Task: estimate the the Boltzmann equation for a metal (on r2SCAN's electron-phonon coupling, with PBEsol's spin-orbit correction) result for Y3Te2S2 (C2/m).
Answer: electron λ_mfp (300 K, r2SCAN, any SOC correction applied) 8.7 nm, phonon-limited electrical resistivity at 300 K (r2SCAN, including any spin-orbit correction) 43.93 micro-ohm cm, r2SCAN resistivity of a square wire of width 8 nm at 300 K, including any spin-orbit correction 51.4 micro-ohm cm, Drude momentum relaxation time of electrons at 300 K in r2SCAN, with any spin-orbit coupling correction included 13.6 fs, electrical resistivity anisotropy ratio (max/min) 2.26 and minimum eigenvalue of the electron-phonon resistivity tensor ρ_e-ph at 300 K 29.88 micro-ohm cm

Task: estimate the r2SCAN+U with independent particles and r2SCAN+U's gap, at long wavelengths result for CuNb2O6 (Pbcn).
Answer: static birefringence Δn (IPA) 0.068 and static refractive index in the independent-particle approximation 2.41

Q: What does G₀W₀@r2SCAN give for Pd4Al3Ge (R3)?
A: The G0W0 electron lifetime at 2 eV is 11.8 fs, the electron inelastic mean free path λ at 2 eV in the G0W0 approximation is 6.1 nm, the electron inelastic mean free path λ at 5 eV in the G0W0 approximation is 2.6 nm, the quasihole lifetime at 2 eV from one-shot GW is 12.4 fs and the hole IMFP at 2 eV (G0W0) is 4.45 nm.

Q: What does r2SCAN+rVV10 give for yavapaiite-type BaZr(PO4)2?
A: The shear modulus is 37 GPa and the Young's modulus is 93 GPa.